Calculated properties

## Rh8ScSn15 (Imm2)
SCAN results
DOS within ~0.4 eV of EF: 0.364 states/eV per atom

## MgCd2S3 (P3m1), neutral Cd vacancy defect (site 1 of 2), 24-atom host supercell
PBEsol results
remark: doubtful: the moment doesn't fit the electron count, so bands are partly filled on this k-mesh
total spin magnetic moment of the cell: 0.774 μB
highest spin moment of any atom: 0.096 μB

## LaY2Sc2, (101) film, ~12 Å thick, indexed on the ordered crystal's axes, outermost Sc replaced by Lu
PBEsol results
⟨dNN⟩: 3.178 angstrom
thickness between the outermost atoms: 10.61 angstrom
distance from a substituent to the closest unsubstituted atom of the slab: 3.167 angstrom

## Y2Co2Ga (Cmmm), (100) surface, 3.7 Å film
r²SCAN results
remark: doubtful
γ_surf: 1.4 J/m^2

## La4SnPbO10 (P2/m)
GW (G₀W₀@PBE) results
calculated E_gap: 2.3 eV

## La2Cu2O5 (Pbam), (100) surface, 10.8 Å film
rev-vdW-DF2 results
electron work function: 3.7 eV

## Pb5S2Se2Te (Cm), In substituting for Pb (next to 3 S and 3 Se), 1 in 15
vdW-DF2 results
remark: doubtful: it includes the strain energy of another functional's geometry
substitution energy E_sub: 0.9 eV

## Ca2CrN3(100) surface (P-1), 9.4 Å thin film
HSE06 results
IP: 3.2 eV

## rock-salt YS (Fm-3m), Se substitutional on S, 6.25% Se-doped
r²SCAN results
cell length a: 5.541 angstrom
avg. dopant–NN distance (6 neighbors): 2.860 angstrom
change in cell volume per atom: 0.939 %

## BiBO3(001) surface (P21/c), 7.9 Å thin film
r²SCAN results
γ_surf: 0.5 J/m^2

## In5P2AsSb2 (Cm), Si substitutional on P, on 1 of 6 sublattice sites
r2SCAN+D3(BJ)-ATM results
calculated occupied-unoccupied gap: 0.000 eV

## MnAg3Se4 (I-42m)
PBEsol results
K0: 61 GPa

## Mo3Zn2N (P4132)
r²SCAN results
cell length a: 6.770 angstrom
mass density: 9.259 g/cm³
⟨dNN⟩: 2.247 angstrom
smallest interatomic separation: 2.116 angstrom

## V2W (Fd-3m), Fe substitutional on W, 12.5% Fe-doped
PBEsol results
cell length a: 6.900 angstrom
avg. dopant–NN distance (16 neighbors): 2.877 angstrom
change in cell volume per atom: -0.888 %

## W5RuPt4 (P4/mmm), (101) surface, 10.8 Å film
r2SCAN+SOC results
DOS within ~0.2 eV of EF: 0.853 states/eV per atom

## Ca3Cu4 (R-3), neutral interstitial Ca, 28-atom host supercell
PBEsol results
remark: doubtful: the cell, or its vacuum, may be too small for this result
DOS within ~0.4 eV of EF: 0.524 states/eV per atom

## MgCd3Te4(010) surface (Cm), 6.9 Å thin film
r2SCAN+D3(BJ)-ATM results
remark: doubtful: it includes the strain energy of another functional's geometry
γ_surf: 0.4 J/m^2

## BaScCuTe3 (P21/m)
PBEsol results
ΔHf: -1.2 eV atom⁻¹

## Sr3Cu2O5 (Immm)
MACE-MPA-0 (machine-learned potential) results
shear modulus (VRH average): 57.18 GPa
Young's modulus (Voigt–Reuss–Hill average): 144.6 GPa
Poisson's ratio νH in the Hill approximation: 0.265
speed of sound (longitudinal, polycrystalline): 5.741 km s⁻¹
transverse sound velocity vt of the polycrystalline aggregate: 3.248 km s⁻¹
Debye characteristic temperature from elastic data: 442.1 K

## AgAlS2 (P3m1), Sb substituting for Ag, 1 in 9
LMBJ results
total spin magnetic moment of the cell: 2 μB
highest spin moment of any atom: 0.498 μB

## BaLaZn2Si2 (P-3m1), Mg substitutional on Zn, on 1 of 8 sublattice sites
WC results
DOS within ~0.4 eV of EF: 0.522 states/eV per atom

## Zr2VFe3 (R-3m)
PBEsol+DMFT results
largest persistent d-electron local moment in the paramagnet: 0.762 μB
maximum equal-time d-shell moment: 1.978 μB

## Ge11C (C2), neutral interstitial Ge, germanium-rich, 24 atoms/cell
mBEEF results
remark: doubtful: it includes the strain energy of another functional's geometry
defect formation energy: 1.2 eV

## HfSn2S6 (P-31m)
HSE06+D3 results
average volume per atom: 24 Å3/atom

## TiCoSi (P-62m), Mg substituting for Co, 1 in 9
mBEEF results
remark: doubtful: it includes the strain energy of another functional's geometry
substitution energy E_sub: 1.8 eV

## FeCo8Ni3 (P-31m)
PBEsol results
ΔHf: 0.0 eV atom⁻¹

## Co4SnSb12 (Im-3)
PBEsol+DMFT results
largest persistent d-electron local moment in the paramagnet: 0.074 μB
maximum equal-time d-shell moment: 1.328 μB

## ZnInNO(100) surface (Pca21), 11.7 Å thin film
SOGGA results
IP: 5.3 eV

## Pd2Si (P31m), Sb substitutional on Pd (4-fold site), on 1 of 18 sublattice sites
r2SCAN+SOC results
DOS within ~0.4 eV of EF: 0.270 states/eV per atom

## In5Ga3Se4S4 (P3m1), neutral In vacancy (site 1 of 5), 48-atom cell, from the pure elements
SOGGA results
remark: doubtful: it includes the strain energy of another functional's geometry
defect formation energy: 2.3 eV

## W4Cr5(100) surface (I4/mmm), 8.9 Å thin film
MACE-MPA-0 (machine-learned potential) results
γ_surf: 3.2 J/m^2

## cubic perovskite TlMnCl3 (Pm-3m), I substituting for Cl, 1 in 18
PBEsol results
total spin magnetic moment of the cell: 0.000 μB
highest spin moment of any atom: 4.271 μB